Simulation summary

Compound; Symmetry; Functional; Remark; ΔE_mix vs. I4/mmm MgZr3 and I4/mmm MgIn3 [meV per atom]
Mg2Zr3In3; C222; r²SCAN+SOC; doubtful: it includes the strain energy of another functional's geometry; -130.8